Simulation summary

Compound & Symmetry & Case & Theory & Computed band gap [eV] \\
\hline
Fe7Sn & I4/mmm & on the lattice of Fe7Ge & r²SCAN & 0.00 \\